DFT results

one added water molecule (whole or as two hydroxyls) in amorphous Ga-Zn oxide (Ga:Zn = 1:2), at a site beside a void where it rests at charge 0 as two hydroxyls, with O bonded to Ga at 1.90 Å, Zn at 2.02 Å, Zn at 2.43 Å, and O bonded to Zn at 1.96 Å, Zn at 1.97 Å, Fermi level at the conduction band minimum, against water vapour by HSE06 (relaxed in HSE06) (remark: a learned potential made the glass; not checked against measurements, and a related check on crystals missed; without dispersion; one site in one model) -> formation energy in charge state 0 -0.53 eV
cleavage of the Ge–Si bond by aqueous F⁻ in the Ge(GeH₃)(SiH₃)(OH)-SiH₃ cluster model of SiGe, reactants plus 3 explicit H2O, etchant conc. 1 M, direct non-adduct route by ωB97M-V/SMD//B3LYP-D4 (remark: this method missed its lab check; rough, as its top isn't a saddle; ωB97M-V's barriers for Ge and SiGe are far above those from measured etch rates) -> ΔG‡ component at 25 °C from the electronic energy in vacuum -0.4 kJ mol⁻¹, implicit-solvent correction to the activation free energy at 25 °C 77.9 kJ mol⁻¹, ZPE part of the Gibbs barrier (25 °C) 4.3 kJ mol⁻¹, thermal enthalpy contribution to the Gibbs free energy of activation at 25 °C -2.1 kJ mol⁻¹, -TΔS term in the Gibbs free energy barrier at 25 °C 60.6 kJ mol⁻¹